{"formula": "Y3Ru2Zn9", "sg": "Immm", "xc": "r²SCAN", "plasma frequency [eV]": 3.45, "root-mean-square Fermi velocity [×10⁵ m/s]": 3.63, "resistivity–mean free path product (ρλ) [×10⁻¹⁶ Ω m²]": 16.3, "minimum plasma frequency [eV]": 2.44, "maximum plasma frequency [eV]": 4.27, "ρ_0λ along the best axis [×10⁻¹⁶ Ω m²]": 10.9}
{"formula": "monoclinic Ni2InSeS2", "sg": "#9", "xc": "r²SCAN", "mean atomic volume [Å³/atom]": 20}
{"formula": "hexagonal Ca-Au-Zn compound CaAu6Zn6", "sg": "#191", "xc": "r²SCAN", "mean atomic volume [Å³/atom]": 17}
{"formula": "tetragonal barium strontium iron oxide Ba2SrFe2O6", "sg": "#139", "xc": "r2SCAN+U", "Fe–O nearest-neighbor distance [Å]": 1.91, "Sr–O nearest-neighbor distance [Å]": 2.59, "Ba–O nearest-neighbor distance [Å]": 2.74}